Simulation summary

Q: What does hybrid DFT (HSE06) give for Ni3Ag6Sn2Bi [P3m1]?
A: The N(E) within ~0.4 eV of E_F is 0.283 states/eV per atom.

Q: What does DFT (r2SCAN) give for TiCr2AlC2 [P63/mmc]?
A: The N(E) within ~0.4 eV of E_F is 0.470 states/eV per atom, the spin polarization near E_F is 39.65 % and the largest local magnetic moment (spin contribution) is 2.091 μB.

Q: What does DFT (r2SCAN) give for Cu4ZrSnSe6 [Cm] (cell parameters taken from Cu4ZrSnS6)?
A: The N(E) within ~0.4 eV of E_F is 0.298 states/eV per atom.

Q: What does DFT-PBEsol give for Hf3Nb2O10 [R-3m] (remark: doubtful: the average over energy may be far from the value at the Fermi level itself, and can even change the other way)?
A: The N(E) within ~0.4 eV of E_F is 0.613 states/eV per atom.

Task: estimate the hybrid DFT (HSE06) result for TiFe6Ge4Si2 [P6/mmm] (+1.5% uniaxial strain along [1-100]) (remark: doubtful: the run may have ended in a false, metastable or unconverged electronic or spin state).
Answer: N(E) within ~0.4 eV of E_F 0.314 states/eV per atom and largest local magnetic moment (spin contribution) 2.691 μB

Task: estimate the AM05 result for CrV2MoN4 [P3m1] (P3m1 ordered phase, 9% dissimilar pairs).
Answer: N(E) within ~0.4 eV of E_F 0.468 states/eV per atom

Task: estimate the DFT-PBEsol result for Ga7P3AsSb3 [Imm2].
Answer: N(E) within ~0.4 eV of E_F 0.446 states/eV per atom

Task: estimate the DFT (r2SCAN) result for Ru5Sn2Si [Fmmm] (cell parameters taken from Fe5Sn2Si) (remark: doubtful: it relaxed to a cell whose proportions differ from the given one's by over 8%).
Answer: N(E) within ~0.4 eV of E_F 0.871 states/eV per atom

Task: estimate the DFT (r2SCAN) result for Sr3Ca3Ge10 [C2].
Answer: N(E) within ~0.4 eV of E_F 0.349 states/eV per atom

Q: What does HSE06+D3(BJ) give for C6H14AgN4O12 [P-1] (biaxial ε_∥ = +1%, (001) plane) (remark: doubtful: the average over energy may be far from the value at the Fermi level itself, and can even change the other way)?
A: The N(E) within ~0.4 eV of E_F is 0.076 states/eV per atom.

Q: What does DFT (LDA) give for Y5Ti3N8 [R-3m] ([1-100] axis strained uniaxially by +0.8%)?
A: The N(E) within ~0.4 eV of E_F is 0.282 states/eV per atom.

Task: estimate the DFT (r2SCAN) result for W2RhNi8 [C2/m].
Answer: N(E) within ~0.4 eV of E_F 0.929 states/eV per atom

Task: estimate the MS2 result for Pd2BiSbAs2 [P21].
Answer: N(E) within ~0.4 eV of E_F 0.351 states/eV per atom

Q: What does DFT (LDA) give for MnFePtNi [Pmmm] (external pressure of 1.5 GPa)?
A: The N(E) within ~0.4 eV of E_F is 1.090 states/eV per atom and the largest local magnetic moment (spin contribution) is 2.858 μB.

Task: estimate the HSE06+D3(BJ) result for Pt4S5Te3 [Pm] (sheared by +1.5% between the [100] and [010] axes).
Answer: N(E) within ~0.4 eV of E_F 0.140 states/eV per atom

Q: What does DFT-PBEsol give for U4B3C5 [Pmm2] (+3.6% strain along the [100] axis, no transverse cell relaxation)?
A: The N(E) within ~0.4 eV of E_F is 1.222 states/eV per atom, the E_strain is 14.41 meV/atom and the uniaxial stress (+ tensile, − compressive) is 10.60 GPa.